DFT results

crystal	method	remark	result
amorphous Ge15Sb23S62 (at.%)	r²SCAN	a learned potential made the glass	low-frequency dielectric constant 14.7
amorphous Si0.77Ca0.23O0.29N0.98	r2SCAN with HSE06's shift	a learned potential made the glass	calculated optical band gap (Tauc) 4.83 eV; refractive index (633 nm) 1.946
amorphous Si8Sb22Te63S7 (at.%)	r2SCAN with HSE06's shift	a learned potential made the glass	refractive index (1550 nm) 4.164
amorphous ZrO2–SiO2–HfO2 (64 mol% ZrO2, 20 mol% SiO2, 16 mol% HfO2)	r²SCAN	a learned potential made the glass	low-frequency dielectric constant 18.7
amorphous Si51C24H13N12 (2.488 g/cc)	r²SCAN	a learned potential made the glass	low-frequency dielectric constant 11.4
amorphous Al66Nb27Hf7 oxide	r2SCAN with HSE06's shift	a learned potential made the glass	calculated optical band gap (Tauc) 4.26 eV; refractive index (633 nm) 1.928
amorphous Ge38P11Te39Se12 (at.%)	r2SCAN+rVV10	a learned potential made the glass	density (d) 5.076 g cm⁻³; E 27.6 GPa; average CN 2.89; average bond distance 2.570 angstrom; ΔE_form 0.0312 eV/atom
amorphous Sn6Ge18Si16Te60 (at.%)	r2SCAN with HSE06's shift	a learned potential made the glass	refractive index (1550 nm) 3.864
amorphous (Y2O3)0.325(ZrO2)0.397(HfO2)0.278	r²SCAN	a learned potential made the glass	low-frequency dielectric constant 20.3
amorphous (ZrO2)0.66(TiO2)0.082(Nb2O5)0.031(TeO2)0.227	r2SCAN with HSE06's shift	a learned potential made the glass	calculated optical band gap (Tauc) 4.06 eV; refractive index (633 nm) 2.174
amorphous As15S85	r2SCAN+rVV10	a learned potential made the glass	density (d) 2.349 g cm⁻³; E 9.89 GPa; average CN 2.14; average bond distance 2.149 angstrom; ΔE_form 0.0409 eV/atom
amorphous (HfO2)0.947(Y2O3)0.053	r2SCAN with HSE06's shift	a learned potential made the glass	calculated optical band gap (Tauc) 5.43 eV; refractive index (633 nm) 2.098
amorphous Si61H39 (2.115 g/cc)	r²SCAN	a learned potential made the glass	low-frequency dielectric constant 11.9
amorphous C76H24 (2.088 g/cc)	r2SCAN+rVV10	a learned potential made the glass	E 207 GPa; average CN 3.22; average bond distance 1.456 angstrom; ΔE_form 0.344 eV/atom; calculated pressure 3.8 GPa
amorphous Ag23S77	r2SCAN+rVV10	a learned potential made the glass	density (d) 3.707 g cm⁻³; E 24.3 GPa; average CN 3.16; average bond distance 2.394 angstrom; ΔE_form 0.0733 eV/atom
amorphous C50Si33N17 (2.460 g/cc)	r2SCAN+rVV10	a learned potential made the glass	E 193 GPa; average CN 3.36; average bond distance 1.745 angstrom; ΔE_form 0.111 eV/atom; calculated pressure -3.8 GPa